DFT results

With rev-vdW-DF2, we obtain for Ir(CH2CHCH2)(CO)3* dissociation into Ir(CH2CHCH2)(CO)2* and CO* on Ir(111) with 5.6 preadsorbed NH per nm² (1.61 nm² cell) (remark: this method missed its lab check on clean surfaces' barriers; the layer has a lower arrangement that the search missed; the layer rearranges into a higher form than its reference, and a lower one may exist; the search may have missed a lower arrangement of the layer) an ETS − E(gas-phase reactant) of -2.82 eV.
Calculations on the reaction RhF6* → RhF5* + F* on Rh(111) precovered with 6.0 CH3 per nm² (1.01 nm² cell) with rev-vdW-DF2 (remark: this method missed its lab check on clean surfaces' barriers; the search may have missed a lower arrangement of the layer; any barrier to entering the layer is left out) yield an ETS − E(gas-phase reactant) of -4.30 eV.
Calculations on MoO2Cl2* → MoO2Cl* + Cl* on Mo(110) already carrying 7.1 × 10¹⁴ CO/cm² (1.12 nm² cell) with r2SCAN+rVV10//rev-vdW-DF2 (remark: the same calculation in rev-vdW-DF2 missed its lab check on clean surfaces' barriers) yield an ETS − E(gas-phase reactant) of -4.16 eV and a transition-state energy relative to that on the clean surface, both referenced to the gas phase of 0.89 eV.
With rev-vdW-DF2, we obtain for the reaction Ru(C2H5)Cp(CO)2* → Ru(C2H5)(CO)2* + (Cp)* on Ru(10-15) precovered with 8.9 CO per nm² (1.69 nm² cell) (remark: this method missed its lab check on clean surfaces' barriers; the barrier may be far too high, as the path may not begin at the reactant's lowest pose; any barrier to entering the layer is left out; DFT didn't follow the whole path) an ETS − E(gas-phase reactant) of -1.24 eV.
Calculations on the reaction Ni(tmeda)Cl2* → NiCl2* + tmeda* on Ni/Si-terminated NiSi(111) precovered with 2.6 Si per nm² (1.54 nm² cell, tmeda: tetramethylethylenediamine) with r2SCAN+rVV10//rev-vdW-DF2 (remark: the same calculation in rev-vdW-DF2 missed its lab check on clean surfaces' barriers; the saddle has no imaginary mode on a rigid slab; the surface itself rearranges; DFT didn't follow the whole path; may be bound too weakly, as this method favours another spin; further bonds break past the saddle) yield an ETS − E(gas-phase reactant) of -0.51 eV.
With r2SCAN+rVV10//rev-vdW-DF2, we obtain for the reaction Ti(CH3)Cl3* → Ti(CH2)Cl3* + H* on Al-terminated Al3Ti(110) precovered with 17.1 Al per nm² (1.4 nm² cell) (remark: the same calculation in rev-vdW-DF2 missed its lab check on clean surfaces' barriers; DFT didn't follow the whole path) an ETS − E(gas-phase reactant) of -0.28 eV.
With optB88-vdW//rev-vdW-DF2, we obtain for dissociation of adsorbed AlCl3 into AlCl2* and Cl* on the Al/Ir-terminated (110) surface of IrAl at a Cl precoverage of 7.8 nm⁻² (1.02 nm² cell) (remark: the same calculation in rev-vdW-DF2 missed its lab check on clean surfaces' barriers; the layer rearranges into a higher form than its reference, and a lower one may exist; only an estimate, as no saddle converged) an ETS − E(gas-phase reactant) of 1.38 eV.
With RPBE//rev-vdW-DF2, we obtain for the elementary step Si3H8* → SiH3SiH2* + SiH3* on the Si-terminated tetragonal MoSi2(112) slab bearing 4.0 N(CH3)2 species per nm² (1.24 nm² cell) (remark: only an estimate, as no saddle converged) an ETS − E(gas-phase reactant) of 2.81 eV and a transition-state energy relative to that on the clean surface, both referenced to the gas phase of 1.78 eV.
With RPBE//rev-vdW-DF2, we obtain for the reaction Si3H8* → SiH3SiHSiH3* + H* on Ni-terminated δ-Ni2Si(100) (axes b < a < c) precovered with 2.9 PF3 per nm² (1.05 nm² cell) (remark: the layer rearranges into a higher form than its reference, and a lower one may exist) an ETS − E(gas-phase reactant) of -1.10 eV and a transition-state energy relative to that on the clean surface, both referenced to the gas phase of 0.84 eV.